Computed values

DFT-LDA gives InTiAl2Sb4 (I-4) (remark: doubtful: it includes the strain energy of another functional's geometry) a formation enthalpy of -0.01 eV atom⁻¹.

DFT-LDA gives orthorhombic ordered Mg0.25Cd0.75Se0.25Te0.75 (No. 38) (remark: doubtful) a low-frequency dielectric constant of 10.8.